| Crystal | Space group | System | Functional | Substitution energy E_sub [eV] |
|---|---|---|---|---|
| SrMgAuAg | R3m, rhombohedral | La substitutional on Sr, site fraction 1/13 | DFT-HSE06 | -0.11 |
| HfNbN2 | P-6m2, hexagonal | P substitutional on N (next to 3 Hf and 3 Nb), site fraction 1/24 | DFT-HSE06 | 3.47 |